Simulation summary

ordered Hf0.5Zr0.5O2 (No. 7), Si substituting for Hf next to Si substituting for Hf, polar orthorhombic phase, Hf and Zr in alternate (001) planes, charge 0, C1 symmetry, atom: the defect's Si with the shorter distance to its nearest O, with 5 O as neighbours / r2SCAN meta-GGA / largest eigenvalue of the on-site force-constant matrix (all other atoms held fixed): 32.8 eV/Å² / on-site IFC (intermediate axis, other atoms fixed): 27.8 eV/Å² / smallest eigenvalue of the on-site force-constant matrix with all other atoms held fixed: 15.3 eV/Å²
rhombohedral LAO, N substituting for O next to H at an interstitial site, charge 0, C1 symmetry, atom: the defect's H, with 1 N and 2 La as neighbours / r2SCAN meta-GGA / largest eigenvalue of the on-site force-constant matrix (all other atoms held fixed): 44.5 eV/Å² / on-site IFC (intermediate axis, other atoms fixed): 3.80 eV/Å² / smallest eigenvalue of the on-site force-constant matrix with all other atoms held fixed: 1.56 eV/Å² / harmonic ZPE(H) − ZPE(D): 90 meV
hafnia (HfO2) (No. 29), La substituting for Hf next to H at an interstitial site, charge 0, C1 symmetry, atom: the defect's H, with 1 O, 2 Hf and 1 La as neighbours / r2SCAN meta-GGA / largest eigenvalue of the on-site force-constant matrix (all other atoms held fixed): 45.0 eV/Å² / on-site IFC (intermediate axis, other atoms fixed): 3.18 eV/Å² / smallest eigenvalue of the on-site force-constant matrix with all other atoms held fixed: 1.62 eV/Å² / harmonic ZPE(H) − ZPE(D): 90 meV
2H-tungsten diselenide (No. 194), N substituting for Se next to a Se vacancy, 2H polytype, at the measured lattice, charge -1, C1 symmetry, atom: the defect's N, with 3 W as neighbours / r2SCAN meta-GGA (remark: the ground state's spin is unsure) / largest eigenvalue of the on-site force-constant matrix (all other atoms held fixed): 18.2 eV/Å² / on-site IFC (intermediate axis, other atoms fixed): 17.0 eV/Å² / smallest eigenvalue of the on-site force-constant matrix with all other atoms held fixed: 14.5 eV/Å²
cubic yttria (No. 206), Al substituting for Y next to an O vacancy, charge +1, C1 symmetry, atom: the defect's Al, with 4 O as neighbours / r2SCAN meta-GGA / largest eigenvalue of the on-site force-constant matrix (all other atoms held fixed): 19.4 eV/Å² / on-site IFC (intermediate axis, other atoms fixed): 17.8 eV/Å² / smallest eigenvalue of the on-site force-constant matrix with all other atoms held fixed: 15.2 eV/Å²
diamond-cubic Ge (Fd-3m), In on Ge's site next to N on Ge's site, at the measured lattice, charge 0, C3v symmetry, atom: the defect's N, with 3 Ge and 1 In as neighbours / r2SCAN meta-GGA / largest eigenvalue of the on-site force-constant matrix (all other atoms held fixed): 8.95 eV/Å² / on-site IFC (intermediate axis, other atoms fixed): 8.93 eV/Å² / smallest eigenvalue of the on-site force-constant matrix with all other atoms held fixed: 8.11 eV/Å²
monoclinic zirconium dioxide, N substituting for O next to Ti substituting for Zr, charge +4, at a 3-fold site of O, C1 symmetry, atom: the defect's N, with 2 O and 2 Zr as neighbours / r2SCAN meta-GGA / largest eigenvalue of the on-site force-constant matrix (all other atoms held fixed): 44.7 eV/Å² / on-site IFC (intermediate axis, other atoms fixed): 28.1 eV/Å² / smallest eigenvalue of the on-site force-constant matrix with all other atoms held fixed: 5.01 eV/Å²
wurtzite aluminum nitride (No. 186), N interstitial next to a N interstitial, charge 0, C1 symmetry, atom: one of the defect's two N, with 1 N and 3 Al as neighbours / r2SCAN meta-GGA / largest eigenvalue of the on-site force-constant matrix (all other atoms held fixed): 66.6 eV/Å² / on-site IFC (intermediate axis, other atoms fixed): 34.7 eV/Å² / smallest eigenvalue of the on-site force-constant matrix with all other atoms held fixed: 9.68 eV/Å²